## CH3CH(CH3)C(CH3)CH3(ads) → CH3C(CH3)C(CH3)CH3(ads) + H(ads) on the Ru(10-15) surface
rev-vdW-DF2 results
breaking C-H bond distance at the TS: 1.47 angstrom
imaginary frequency of the transition state (magnitude, rigid slab): 650 cm^-1
Q_ads^TS (Bader, net): -0.12 e
zero-point energy correction to the forward activation energy: -0.09 eV

## dissociation of adsorbed CHCHC into adsorbed CCHC and H on C-precovered Rh(111) (4.0 C atoms per nm²), 1.01 nm² surface supercell
rev-vdW-DF2 results
remark: the layer rearranges into a higher form than its reference, and a lower one may exist
breaking C-H bond distance at the TS: 1.64 angstrom
imaginary frequency of the transition state (magnitude, rigid slab): 802 cm^-1
Q_ads^TS (Bader, net): -0.49 e
zero-point energy correction to the forward activation energy: -0.14 eV

## reaction Mo(C6H6)2* → Mo(cyclo[CCHCHCHCHCH])(C6H6)* + H* on Mo(110) precovered with 1.1 C6H6 per nm², 1.75 nm² surface supercell
rev-vdW-DF2 results
breaking C-H bond distance at the TS: 1.62 angstrom
imaginary frequency of the transition state (magnitude, rigid slab): 1013 cm^-1
Q_ads^TS (Bader, net): -1.12 e
zero-point energy correction to the forward activation energy: -0.17 eV